First-principles data

We ran DFT (PBEsol) on ErSi2 (P6/mmm) ((0001) biaxial strain, ε∥ = -3%, ε⊥ = 0) (remark: doubtful) and found that its DOS within ~0.2 eV of EF is 3.236 states/eV per atom, its mean magnitude of the group velocity on the Fermi surface is 0.560 10⁵ m/s, its spin polarization ratio near the Fermi energy is -92.01 % and its energy relative to the unstrained structure is 23.41 meV atom⁻¹.
When Hf2TiMoSi4 (Pmmm) (at 3 gigapascals) is calculated with revPBE (remark: doubtful), the DOS within ~0.2 eV of EF is 0.584 states/eV per atom.
We ran rev-vdW-DF2 on In4S3Te3 (C2/m) and found that its DOS within ~0.2 eV of EF is 0.152 states/eV per atom.
When IrPb (R-3m) is calculated with DFT (PBEsol), the DOS within ~0.2 eV of EF is 0.775 states/eV per atom, the mean magnitude of the group velocity on the Fermi surface is 4.966 10⁵ m/s and the energy relative to the P6/mmm phase is 302.2 meV atom⁻¹.
When Sn2ZrSe3Te3 (P3m1) is calculated with DFT-LDA, the DOS within ~0.2 eV of EF is 0.323 states/eV per atom.
We ran DFT (PBEsol) on Ru3Co (P-6m2) ((0001) biaxial strain, ε∥ = +2%, ε⊥ = 0) (remark: doubtful) and found that its DOS within ~0.2 eV of EF is 1.277 states/eV per atom, its mean magnitude of the group velocity on the Fermi surface is 3.430 10⁵ m/s, its energy relative to the unstrained structure is 28.11 meV atom⁻¹ and its half-trace of the in-plane stress tensor (compression negative) is 15.52 GPa.
When HfN (F-43m) is calculated with DFT (PBE), the DOS within ~0.2 eV of EF is 0.315 states/eV per atom and the mean magnitude of the group velocity on the Fermi surface is 7.490 10⁵ m/s.
We ran revTPSS on Li3Ag (Fm-3m) and found that its DOS within ~0.2 eV of EF is 0.383 states/eV per atom and its mean magnitude of the group velocity on the Fermi surface is 7.435 10⁵ m/s.
When R8 Sn (R-3) is calculated with DFT (PBEsol), the DOS within ~0.2 eV of EF is 0.217 states/eV per atom and the ΔE vs. the cubic diamond phase is 42.27 meV atom⁻¹.
We ran r2SCAN meta-GGA on NiAs-type TiTe and found that its DOS within ~0.2 eV of EF is 0.712 states/eV per atom.
We ran r2SCAN+D4 on CsCl-type LaHg (Pm-3m) (+3% biaxial strain in the (001) plane, other dimensions held) and found that its DOS within ~0.2 eV of EF is 1.452 states/eV per atom, its mean magnitude of the group velocity on the Fermi surface is 2.891 10⁵ m/s, its energy relative to the unstrained structure is 18.57 meV atom⁻¹ and its half-trace of the in-plane stress tensor (compression negative) is 3.200 GPa.
When ScAuGe (P6_3mc) (at 10 gigapascals) is calculated with TPSS (remark: doubtful), the DOS within ~0.2 eV of EF is 0.218 states/eV per atom.
We ran DFT (PBEsol) on V2HfTa2C5 (Immm) ((010) biaxial strain, ε∥ = +1.6%, ε⊥ = 0) (remark: doubtful: the k-mesh, or the interpolation on it, may be too coarse) and found that its DOS within ~0.2 eV of EF is 0.384 states/eV per atom.
When theta-CuGa2 (P4/mmm) is calculated with DFT (PBE), the DOS within ~0.2 eV of EF is 0.285 states/eV per atom and the mean magnitude of the group velocity on the Fermi surface is 10.36 10⁵ m/s.
When KNaVF6 (F-43m) ((001) biaxial strain, ε = +1%) is calculated with DFT (PBEsol), the DOS within ~0.2 eV of EF is 0.821 states/eV per atom, the spin polarization ratio near the Fermi energy is 100 %, the maximum spin magnetic moment on a single atom is 0.945 μ_B, the energy relative to the unstrained structure is 0.294 meV atom⁻¹ and the half-trace of the in-plane stress tensor (compression negative) is 0.756 GPa.
We ran rSCAN on PtCoSi (F-43m) and found that its DOS within ~0.2 eV of EF is 0.435 states/eV per atom and its mean magnitude of the group velocity on the Fermi surface is 6.645 10⁵ m/s.
We ran DFT-LDA on TaTiRu2 (P4/mmm) ((100) biaxial strain, ε = -3%) and found that its DOS within ~0.2 eV of EF is 0.762 states/eV per atom, its energy relative to the unstrained structure is 25.25 meV atom⁻¹ and its half-trace of the in-plane stress tensor (compression negative) is -8.517 GPa.
When Fe2HgCd (Fm-3m) is calculated with AM05 (remark: not the ground state), the DOS within ~0.2 eV of EF is 2.108 states/eV per atom, the mean magnitude of the group velocity on the Fermi surface is 1.159 10⁵ m/s and the maximum spin magnetic moment on a single atom is 2.794 μ_B.
We ran DFT-LDA on FeCoPt (C2/m) ((100) biaxial strain, ε = +2%) and found that its DOS within ~0.2 eV of EF is 1.051 states/eV per atom, its spin polarization ratio near the Fermi energy is -48.35 %, its maximum spin magnetic moment on a single atom is 2.703 μ_B, its energy relative to the unstrained structure is 11.73 meV atom⁻¹ and its half-trace of the in-plane stress tensor (compression negative) is 7.941 GPa.
We ran r2SCAN meta-GGA on TaCo2Al (P4/mmm) and found that its DOS within ~0.2 eV of EF is 0.628 states/eV per atom and its mean magnitude of the group velocity on the Fermi surface is 4.177 10⁵ m/s.
We ran DFT (PBE) on TiAgCoAl (P4mm) and found that its DOS within ~0.2 eV of EF is 0.825 states/eV per atom, its mean magnitude of the group velocity on the Fermi surface is 2.864 10⁵ m/s, its spin polarization ratio near the Fermi energy is 26.06 %, its maximum spin magnetic moment on a single atom is 0.461 μ_B, its isotropically averaged Drude plasma energy is 4.124 eV and its Drude plasma frequency for light polarized in the basal plane is 4.470 eV.
When PtNiSi2 (Pmc21) (at 5 GPa) is calculated with DFT (PBEsol), the DOS within ~0.2 eV of EF is 0.222 states/eV per atom.
We ran DFT (PBEsol) on Fe2Co3Ag3 (P4mm) and found that its DOS within ~0.2 eV of EF is 0.776 states/eV per atom and its maximum spin magnetic moment on a single atom is 2.829 μ_B.
When Th3Pb2 (P4/mbm) is calculated with r2SCAN meta-GGA, the DOS within ~0.2 eV of EF is 0.887 states/eV per atom.